First-principles data

We ran PET-MAD-S 1.6 (machine-learned potential) on ZnMg3SeTe2S (space group Pm) and found that its transverse elastic wave velocity in the polycrystal is 2.220 km s⁻¹ and its Debye temperature derived from elastic moduli is 244.7 K.
We ran HSE06 hybrid DFT on ordered WSi0.5Ge0.5 (space group P2/m) and found that its transverse elastic wave velocity in the polycrystal is 2.430 km s⁻¹ and its Debye temperature derived from elastic moduli is 330.7 K.
We ran DFT (PBEsol) on GaSeS (space group Pmna) (remark: doubtful: it relaxed to a cell whose proportions differ from the given one's by over 8%) and found that its transverse elastic wave velocity in the polycrystal is 1.941 km s⁻¹ and its Debye temperature derived from elastic moduli is 226.3 K.
When Sr2OIBr (space group Ima2) is calculated with DFT (PBEsol), the transverse elastic wave velocity in the polycrystal is 1.420 km s⁻¹ and the Debye temperature derived from elastic moduli is 155.0 K.
We ran DFT (PBEsol) on SnGe3Si2N8 (space group R3m) and found that its transverse elastic wave velocity in the polycrystal is 5.019 km s⁻¹ and its Debye temperature derived from elastic moduli is 770.7 K.
When B5N4Sb (space group I-4) is calculated with GFN1-xTB (tight binding), the transverse elastic wave velocity in the polycrystal is 5.803 km s⁻¹ and the Debye temperature derived from elastic moduli is 960.8 K.
We ran DFT (PBEsol) on K2MgZnSTe2 (space group Cm) and found that its transverse elastic wave velocity in the polycrystal is 1.747 km s⁻¹ and its Debye temperature derived from elastic moduli is 186.4 K.
We ran r2SCAN meta-GGA on NiCu3 (space group Pmmm) and found that its transverse elastic wave velocity in the polycrystal is 2.598 km s⁻¹ and its Debye temperature derived from elastic moduli is 388.9 K.